[GGA-PBEsol] Ta (Im-3m), randomly placed interstitial F atoms, 6.0 per 100 lattice sites: d_min(F–F) = 2.18 Å, smallest separation between any fluorine atom and its nearest tantalum neighbour = 2.03 Å, d_min(Ta–Ta) = 2.56 Å